DFT results

With r2SCAN meta-GGA, we obtain for Pd2GeIn in C222 (at 5 GPa) a mean density of states in a window of roughly ±0.2 eV centred on EF of 0.449 states/eV per atom and a Fermi velocity averaged over the Fermi surface of 6.237 10⁵ m/s.
With optB88-vdW, we obtain for TaReS2Te2 in P3m1 a mean density of states in a window of roughly ±0.2 eV centred on EF of 0.875 states/eV per atom.
With DFT (PBE), we obtain for Si5C3Ge2 in R3m (remark: doubtful: the k-mesh, or the interpolation on it, may be too coarse) a mean density of states in a window of roughly ±0.2 eV centred on EF of 0.210 states/eV per atom.
Calculations on MnCoFe2 intermetallic in C2/m with DFT-LDA yield a mean density of states in a window of roughly ±0.2 eV centred on EF of 1.685 states/eV per atom, a Fermi velocity averaged over the Fermi surface of 2.746 10⁵ m/s and a largest on-site spin moment of 0.000 μ_B.
With DFT (PBE), we obtain for the manganese indium gallium carbide Mn6InGaC2 in P4/mmm (+3% (001) biaxial strain) a mean density of states in a window of roughly ±0.2 eV centred on EF of 0.940 states/eV per atom, a DOS spin polarization near EF of -36.83 %, a largest on-site spin moment of 2.179 μ_B and an average in-plane normal stress (+ tensile, − compressive) of 3.455 GPa.
Calculations on PtPdNi4 intermetallic in R-3m with WC yield a mean density of states in a window of roughly ±0.2 eV centred on EF of 1.756 states/eV per atom, a DOS spin polarization near EF of -32.63 % and a largest on-site spin moment of 0.479 μ_B.
With DFT (PBEsol), we obtain for CoNiGeSi in Pmmm (at 9 GPa) a mean density of states in a window of roughly ±0.2 eV centred on EF of 0.549 states/eV per atom and a Fermi velocity averaged over the Fermi surface of 4.726 10⁵ m/s.
Calculations on the tantalum niobium carbide TaNb3C3 in R3m (+1.5% biaxial strain in (0001), no Poisson relaxation) with r2SCAN meta-GGA yield a mean density of states in a window of roughly ±0.2 eV centred on EF of 0.292 states/eV per atom, a strain energy per atom of 11.19 meV/atom and an average in-plane normal stress (+ tensile, − compressive) of 9.257 GPa.